Simulation summary

reaction CH* → C* + H* on Si-terminated PtSi(011) (axes b < a < c) / rev-vdW-DF2 (remark: this method missed its lab check; the surface itself rearranges) / reaction barrier measured from the adsorbed reactant 2.09 eV
loss of one H atom from adsorbed NHN to the Mo(110) surface, leaving N2* and H* / optB88-vdW//rev-vdW-DF2 (remark: the same calculation in rev-vdW-DF2 missed its lab check) / reaction barrier measured from the adsorbed reactant 1.22 eV
surface reaction Rh(CH2CHCH)(CO)2_ads → Rh(CO)2_ads + CH2CHCH_ads at the Al/Rh-terminated (110) surface of RhAl / rev-vdW-DF2 (remark: this method missed its lab check; the saddle has no imaginary mode on a rigid slab) / reaction barrier measured from the adsorbed reactant 0.45 eV
splitting of chemisorbed AlH2 into adsorbed AlH and a hydrogen adatom on Al-terminated θ-CuAl2(001) / rev-vdW-DF2 (remark: this method missed its lab check; the saddle is mainly another motion than the bond's breaking) / reaction barrier measured from the adsorbed reactant 0.48 eV